First-principles data

HSE06 predicts that the nitrogen vacancy in β-silicon nitride (space group P63/m) (3-fold Si-coordinated N site, mean distance 1.73 Å, total magnetic moment 1 μB for q = +2 and 0 μB for q = +1) (remark: one charge is never the lowest (negative U); such values missed their lab check) has an effective phonon energy at charge +2, +2/+1 configuration coordinate of 32 meV, a relaxation energy in charge state +1, from the equilibrium geometry of charge state +2 of 1.63 eV, a HR factor, q = +1, starting at the q = +2 geometry of 36, an effective phonon energy at charge +1, +2/+1 configuration coordinate of 41 meV and a FWHM at 0 K of the luminescence from electron capture by a centre of charge +2 of 0.65 eV.
HISS gives fluorine at an interstitial site in monoclinic hafnium oxide (spin-polarized, total moment 2 μB at charge state +1 and 1 μB at charge state 0, not the lowest-energy structure but a metastable one at charge state 0) (remark: the same atoms are lower as another defect; such values missed their lab check) an effective phonon energy at charge +1, +1/0 configuration coordinate of 29 meV, a relaxation energy in charge state 0, from the equilibrium geometry of charge state +1 of 1.73 eV, a HR factor, q = 0, starting at the q = +1 geometry of 51, an effective phonon energy at charge 0, +1/0 configuration coordinate of 30 meV and a FWHM at 0 K of the luminescence from electron capture by a centre of charge +1 of 0.60 eV.
r2SCAN predicts that aluminum on the zirconium site in monoclinic zirconia (total magnetization (μB): 1 for q = 0, 0 for q = -1) (remark: the same atoms are lower as another defect; such values missed their lab check) has an effective phonon energy at charge 0, 0/-1 configuration coordinate of 29 meV, a relaxation energy in charge state -1, from the equilibrium geometry of charge state 0 of 1.09 eV, a HR factor, q = -1, starting at the q = 0 geometry of 24, an effective phonon energy at charge -1, 0/-1 configuration coordinate of 39 meV and a FWHM at 0 K of the luminescence from electron capture by a centre of charge 0 of 0.57 eV.
r2SCAN predicts that a complex of the indium vacancy and the oxygen vacancy in IGZO (space group P2/m) (In and O sites in an ordered cation arrangement, the In site with 6 O neighbours (mean distance 2.19 Å), the O site with 3 In + 1 Zn (mean distance 2.12 Å), net moment of 1 μB in charge state 0 and 0 μB in charge state -1) (remark: such values missed their lab check) has an effective phonon energy at charge 0, 0/-1 configuration coordinate of 25 meV, a relaxation energy in charge state -1, from the equilibrium geometry of charge state 0 of 0.60 eV, a HR factor, q = -1, starting at the q = 0 geometry of 14, an effective phonon energy at charge -1, 0/-1 configuration coordinate of 33 meV and a FWHM at 0 K of the luminescence from electron capture by a centre of charge 0 of 0.43 eV.